Within LDA, super-Cmcm InSb is found to have a density of electronic states g(E) within roughly 0.4 eV on either side of the Fermi level of 0.368 states/eV per atom.
Within r2SCAN, Au_Pt in Ge₂LaMgPt (space group #119) (site fraction 1/5) is found to have a density of electronic states g(E) within roughly 0.4 eV on either side of the Fermi level of 0.228 states/eV per atom.